First-principles data

Task: estimate the r²SCAN result for CaTl₂In (space group P4/mmm).
Answer: mass per unit volume 8.56 g/cc, energy relative to the most stable decomposition products 49 meV atom⁻¹, cohesive energy of the solid 2.48 eV/atom and D(EF) 0.47 per eV per atom